DFT results

GGA-PBEsol predicts that F<sub>5</sub>HfIn (Imm2) (on the lattice of InTiF5) has a theoretical band gap of 3.22 eV.
evGW@r²SCAN predicts that CaO<sub>2</sub> (C2/c) (-3% biaxial strain in the (001) plane) has a theoretical band gap of 7.39 eV.
r²SCAN gives ordered W<sub>0.5</sub>Mo<sub>0.5</sub>Co (Cmmm) (on the lattice of TaMoCo2) a theoretical band gap of 0.00 eV.
DD-PBE0 gives Cu<sub>2</sub>LaLuO<sub>2</sub>Te<sub>2</sub> (P4mm) a theoretical band gap of 1.86 eV.
WC gives geikielite (MgO<sub>3</sub>Ti) (R-3) a theoretical band gap of 3.66 eV. Experiment gives it a band gap of 3.7 eV (298 K).
PBE0 gives LiNaO<sub>4</sub>Rb<sub>2</sub>Zn<sub>2</sub> (Cm) a theoretical band gap of 4.02 eV.
HSE predicts that BaCu<sub>3</sub>Si (R3m) has a theoretical band gap of 0.00 eV.
r²SCAN0 predicts that C<sub>3</sub>GeSi<sub>4</sub> (I-42m) has a theoretical band gap of 1.61 eV.